Computed values

1. tetragonal Pt$_2$LuSi$_2$ [#139]: DFT-r2SCAN E$_f$ -1.0 eV/atom
2. tetragonal TiAl$_2$SrO$_6$ [#123]: DFT-r2SCAN E$_f$ -2.9 eV/atom
3. orthorhombic ReNbB [#69]: DFT (LDA) (remark: doubtful: it includes the strain energy of another functional's geometry) E$_f$ -0.4 eV/atom
4. MgAg [R-3m]: SevenNet-0 (machine-learned potential) E$_f$ -0.1 eV/atom [measured: MgAg (Pm-3m): formation enthalpy = -9.2 kcal/mol, or -0.199 eV/atom (298 K)]
5. trigonal GaAl$_4$P$_7$N$_{12}$ [#156]: DFT-PBEsol (remark: doubtful) E$_f$ -0.1 eV/atom
6. trigonal YLaO$_3$ [#156]: DFT-r2SCAN (remark: doubtful: it includes the strain energy of another functional's geometry) E$_f$ -3.7 eV/atom
7. SnGeSb4Te8 [Cm]: SevenNet-0 (machine-learned potential) E$_f$ -0.1 eV/atom
8. tetragonal Al$_5$CuNi$_3$Rh [#99]: revTPSS (remark: doubtful: it includes the strain energy of another functional's geometry) E$_f$ -0.7 eV/atom
9. rhombohedral Sn$_3$Si$_2$ [#160]: SCAN (remark: doubtful: it includes the strain energy of another functional's geometry) E$_f$ 0.2 eV/atom
10. trigonal NbTaN$_2$ [#156]: DFT (LDA) (remark: doubtful: it includes the strain energy of another functional's geometry) E$_f$ -1.1 eV/atom
11. rhombohedral GeSb$_2$Te$_4$ [#166]: SevenNet-l3i5 (machine-learned potential) E$_f$ 0.0 eV/atom [measured: formation enthalpy = -79.14 kJ/mol, or -0.1172 eV/atom (layered tetradymite-like, 298 K, silver-saturated, extrapolated from 455-505 K, EMF of galvanic cells)]
12. tetragonal ZrHfPb$_2$O$_6$ [#123]: DFT-r2SCAN (remark: doubtful: it includes the strain energy of another functional's geometry) E$_f$ -2.8 eV/atom
13. AlGaMnS$_4$, 2D form: DFT-PBEsol (remark: doubtful: it includes the strain energy of another functional's geometry) E$_f$ -0.7 eV/atom
14. orthorhombic Sn$_3$MgO$_4$ [#25]: PBE+D3(BJ) E$_f$ -1.6 eV/atom
15. In3GaBr3 [Pm-3m]: PET-OMat-S (machine-learned potential) E$_f$ -0.6 eV/atom
16. trigonal PtTiSSe$_3$ [#156]: PET-OMAD-S (machine-learned potential) (remark: doubtful: it includes the strain energy of another functional's geometry) E$_f$ -0.8 eV/atom
17. orthorhombic CoAgO$_4$ [#38]: DFT-PBE E$_f$ -0.1 eV/atom
18. trigonal Ti$_4$S$_5$Se$_3$ [#156], P3m1 ordered phase, 10% dissimilar pairs: PET-MAD-S 1.6 (machine-learned potential) (remark: doubtful: it includes the strain energy of another functional's geometry) E$_f$ -1.3 eV/atom
19. orthorhombic EuBrI [#62]: PBE+U E$_f$ -2.2 eV/atom
20. tetragonal RuZrSr$_2$O$_6$ [#123]: DFT (LDA) (remark: not the ground state; doubtful: it includes the strain energy of another functional's geometry) E$_f$ -2.9 eV/atom
21. MnFeCoNi5 [Pmm2]: BLYP (remark: doubtful: it includes the strain energy of another functional's geometry) E$_f$ 0.0 eV/atom
22. monoclinic Sc$_3$Y$_2$N$_5$ [#12]: WC (remark: doubtful: it includes the strain energy of another functional's geometry) E$_f$ -2.2 eV/atom
23. tetragonal Ti$_2$SrBaO$_6$ [#107]: SevenNet-0 (machine-learned potential) E$_f$ -3.2 eV/atom
24. hexagonal HfSiC$_2$ [#187]: r2SCAN+rVV10 E$_f$ 0.3 eV/atom
25. monoclinic InSbTe$_3$ [#9]: SevenNet-l3i5 (machine-learned potential) E$_f$ -0.1 eV/atom
26. hexagonal TiWTe$_4$ [#187]: PET-MAD-S 1.6 (machine-learned potential) (remark: doubtful: it includes the strain energy of another functional's geometry) E$_f$ -0.4 eV/atom
27. trigonal Pb$_3$SiGe$_4$ [#156]: PBE+D3(BJ) E$_f$ 0.3 eV/atom
28. orthorhombic AlCuAgPt [#47]: DFT-PBE E$_f$ -0.4 eV/atom
29. MoTaSe4, sheet: DFT-r2SCAN (remark: doubtful: it includes the strain energy of another functional's geometry) E$_f$ -0.8 eV/atom
30. HfMoN2 [P-3m1]: DFT (LDA) E$_f$ -1.5 eV/atom
31. monoclinic Ru$_3$IrSi$_4$ [#6]: MACE-MPA-0 (machine-learned potential) E$_f$ -0.6 eV/atom
32. tetragonal CdPtSb$_3$ [#107]: PET-OMat-S (machine-learned potential) (remark: doubtful: it includes the strain energy of another functional's geometry) E$_f$ 0.1 eV/atom